First-principles data

* freestanding (111)-oriented monoclinic HfO2 (P21/c) thin film with a thickness of 5 cation layers, with 4 × (O replaced by NH) on each face per 49 Å² cell: r2SCAN on r2SCAN+rVV10 geometries (remark: not checked against measurements; sensitive to the arrangement of H) absolute difference in E_vac between the top and bottom surfaces 0.01 eV
* gaseous BMe2(iPr), name: isopropyldimethylborane: ωB97M-V//ωB97X-D3(BJ) vertical ionization potential 9.95 eV, IE_ad 8.90 eV
* tetragonal (P42/nmc) HfO2 with Zr on 75% of the cation sites, with the dopants filling adjacent cation planes in turn, normal to the polar phase's c axis, stress-free, Zr24Hf8O64 cell: HSE06 (remark: the same calculation in r2SCAN+rVV10 missed its lab check) average low-frequency dielectric constant at constant strain 57.1, minimum principal static dielectric constant (clamped, constant strain) 18.1, intermediate principal value of the clamped static dielectric tensor 75.8, largest principal static dielectric constant at fixed strain 77.4
* 2H-AlN, pair made of Be replacing Al and B replacing Al, charge -1, C1 symmetry, atom: the defect's B, with 4 N as neighbours: r²SCAN highest single-atom vibrational wavenumber with all other atoms frozen 662 1/cm, middle principal Einstein frequency of the atom with the rest of the lattice held fixed 610 1/cm, ν̃_E (softest axis, all other atoms fixed) 558 1/cm
* the gas-phase silylation Ru(MeCp)2 + SiH4 → Ru(MeCp)(SiH3) + MeCpH, MeCpH: 1-methylcyclopentadiene: r2SCAN-D4//ωB97X-D3(BJ) (remark: not checked against measurements) ΔH of reaction at 298 K 283.0 kJ/mol
* orthorhombic Si2N2O in Cmc21, orthorhombic, pair made of a N monovacancy and F replacing O, charge -2, atom: N with 3 Si at 1.68 to 1.91 Å, 2.5 Å from the defect: PBEsol ΔSCF on r2SCAN geometries (remark: such values missed their lab check) N 1s binding energy shift with respect to the pristine bulk -2.23 eV
* amorphous InGaZnO_x (In/Ga/Zn molar ratio 1/2/1), O atom (bonded to 1 In and 2 Ga; 3.37 Å from the defect) at interstitial H (charge -1; as a hydroxyl; nearest metals In at 2.5 Å, In at 2.6 Å, In at 2.6 Å, Ga at 2.9 Å and In at 3.0 Å): r²SCAN (remark: not checked against measurements; a learned potential made the glass; it may ionize in a larger cell; metals trap two of the electrons, and in HSE06 such forms are almost never as stable as charge +1; includes a lasting rearrangement of the glass; without the cell's charged background, about 0.2 eV higher per unit of positive charge; with the core hole its sign may differ) O 1s BE shift (initial state only) vs. mean O BE of the defect-free film -0.20 eV, defect-induced initial-state shift in the O 1s binding energy of the same atom -0.10 eV
* pristine Cu(111), reaction Ru(EtCp)2 → C14H17Ru* + H* (by C-H scission; Ru(EtCp)2 = bis(ethylcyclopentadienyl)ruthenium) at a full inhibitor layer of pyrrole (bound by pyrrole → C4H4N* + ½ H2; 4.0 per nm²), 1.48 nm² cell, gas at 10 Pa: transition-state theory on r2SCAN+rVV10 (remark: not checked against measurements; a product has no bond to the surface, and might desorb; with estimated vibrations) log10(k_rev/s⁻¹) at 250 °C 5.1
* ZB GaAs, pair made of an interstitial H atom and N replacing As, charge +1, C3v symmetry, local vibrational mode: the 4th highest of 4: r²SCAN harmonic wavenumber ν̃ 398 1/cm, harmonic vibrational frequency of the deuterated defect (H → D) 388 1/cm, localised-mode wavenumber in the harmonic approximation for ¹⁵N rather than ¹⁴N on the defect's N site 387 1/cm
* Ge(100)(2×1) with two F atoms per dimer (one on each Ge), etch step (*Ge)2(*GeF)GeF + HF(g) → (*Ge)2GeF2 + *GeHF (HF breaking the Ge-Ge dimer bond), 1.28 nm² cell: r2SCAN+rVV10 (remark: not checked against measurements) initial-state adsorption energy E_ad (negative for binding) -0.50 eV, E(product) − E(separated reactants) -0.94 eV
* Rh(EtCp)(chd)/purge/CH3OH/purge sequence for thermal Rh ALD on Rh(111), doses: 10 Pa for 2 s then 100 Pa for 10 s, with 5 s purges, chd: 1,3-cyclohexadiene: a mean-field microkinetic model on rev-vdW-DF2 (worse than guessing on published processes) (remark: this model missed its lab check; the model has no sink for the precursor's carbon, so any that stays limits growth; no growth of Rh, with solid C favoured; that may be false, as this functional puts deposition too far uphill) net areal density of Rh atoms added per cycle at 100 °C 0.00 atoms/nm², net areal density of Rh atoms added per cycle at 200 °C 0.00 atoms/nm², net areal density of Rh atoms added per cycle at 300 °C 0.00 atoms/nm², net areal density of Rh atoms added per cycle at 400 °C 0.00 atoms/nm²
* gas-phase dissociative electron attachment e⁻ + TaCl5(NCMe) → TaCl5⁻ + MeCN, NCMe: acetonitrile: PBE0-D3(BJ)//ωB97X-D3(BJ) (remark: not checked against measurements) thermodynamic threshold (T = 0 K) -1.64 eV
* amorphous InGaZnO_x (In/Ga/Zn molar ratio 1/1/4), Zn atom (bonded to 4 O; 3.33 Å from the defect) at an O vacancy (charge 0; the missing O was bonded to 1 In, 1 Ga and 1 Zn; nearest metals In at 1.1 Å, Zn at 1.8 Å, Ga at 2.9 Å, Zn at 3.1 Å and Zn at 3.3 Å): HSE06 on r2SCAN geometries (remark: such values missed their lab check; a learned potential made the glass) ⁶⁷Zn C_Q -14.9 MHz
* adsorbed SiH3 on the Ni-terminated (100) surface of δ-Ni2Si (axis setting b < a < c), 1.05 nm² cell: rev-vdW-DF2 work function Φ at 1.0 nm⁻² 4.89 eV, mean atoms-in-molecules (Bader) net charge per adsorbate at 1.0 per square nanometre 0.14 e, work function Φ at 1.9 nm⁻² 4.84 eV, mean atoms-in-molecules (Bader) net charge per adsorbate at 1.9 per square nanometre 0.13 e, work function Φ at 2.9 nm⁻² 4.82 eV, mean atoms-in-molecules (Bader) net charge per adsorbate at 2.9 per square nanometre 0.13 e
* amorphous indium zinc oxide with an atomic In:Zn ratio of 1:5, Zn atom (bonded to 4 O at 1.91 to 2.01 Å) (the higher in coupling of 2 such), defect-free, quenched sample 2: r2SCAN with semicore states (remark: such values missed their lab check; a learned potential made the glass) ⁶⁷Zn C_Q 16.7 MHz
* gas-phase dissociative electron attachment e⁻ + AlH3(OMe2) → AlH3⁻ + Me2O: CCSD(T)//ωB97X-D3(BJ) (remark: not checked against measurements) thermodynamic threshold (T = 0 K) 0.63 eV
* the reaction CH3* + O* → CH2* + OH* on W(110): harmonic transition-state theory on optB88-vdW//rev-vdW-DF2 (remark: the same calculation in rev-vdW-DF2 missed its lab check on barriers) log10 of the forward reaction rate per site in s⁻¹ at unit coverages and 200 °C -1.4, log10 of the forward reaction rate per site in s⁻¹ at unit coverages and 300 °C 1.1, log10 of the forward reaction rate per site in s⁻¹ at unit coverages and 400 °C 2.9, log10 of the reverse rate coefficient in s⁻¹ per surface site at 300 °C, for unit coverages of the reacting species 8.5
* hydroxylated (0001) surface of α-Al2O3 with a bridging OH density of 15.3 nm⁻², reaction O-H* + Al(OiPr)3 → O-Al(OiPr)2* + iPrOH (first ligand exchange), 1.37 nm² cell: r2SCAN+rVV10 (remark: this method missed its lab check on barriers; other bonds change too) ΔE‡_overall, largest rise from any state to a subsequent one, desorption step included 1.42 eV
* gas-phase reaction GaH2(nPr) → GaH2 + nPr: a collision-limit estimate on ωB97M(2)//PBE0-D3(BJ) (remark: not checked against measurements) upper-limit estimate of log10(k_∞ / s⁻¹) at T = 200 °C -15.1, upper-limit estimate of log10(k_∞ / s⁻¹) at T = 300 °C -9.2, upper-limit estimate of log10(k_∞ / s⁻¹) at T = 400 °C -5.1
* Na + Ta system (two neutral atoms in free space), lowest electronic state found, relative to the separate atoms: scalar-relativistic ωB97M-V (remark: not checked against measurements) V(r = 0.25 Å) 7663.1 eV, V(r = 0.3 Å) 4897.7 eV, V(r = 0.35 Å) 3247.5 eV, V(r = 0.4 Å) 2245.0 eV, V(r = 0.45 Å) 1602.3 eV, V(r = 0.5 Å) 1165.5 eV
* quartz (SiO2) in P3221, trigonal, interstitial P atom, with the pure elements as reservoirs: rev-vdW-DF2 with HSE06 band edges (remark: a lower state may be missing; not checked against measurements) energy of defect formation with the Fermi level at the gap centre 4.40 eV, most stable charge state with the Fermi level at midgap 0.00 e
* bare Ru(0001), tetrakis(dimethylamido)titanium adsorbed on a full inhibitor layer of aniline (bound by aniline → C6H6N* + ½ H2; 1.9 per nm²), less one molecule per cell,, 1.57 nm² cell, gas at 10 Pa: transition-state theory on optB88-vdW//r2SCAN+rVV10 (remark: not checked against measurements; with estimated vibrations) log10(θ) at adsorption-desorption equilibrium for the intact molecule, 250 °C, reactions ignored 0.0
* aqueous cleavage of the Si-H bond of Si(SiH3)(CH3)(OH)-H (a cluster model of silicon with carbon) by OH⁻, 3 further explicit waters, etchant at 1 mol/L, an alternative to the lowest path found, associative path: r2SCAN-D4/SMD//B3LYP-D4 (remark: this method missed its lab check) overall free-energy barrier ΔG‡ (25 °C, largest climb from the reactants or any earlier minimum) 53.6 kJ/mol
* sphalerite ZnSe, interstitial Ta atom: HSE06 (remark: a lower state may be missing; this method missed its lab check on levels) full width at half maximum of the emission band at 300 K for electron capture at charge +3 0.26 eV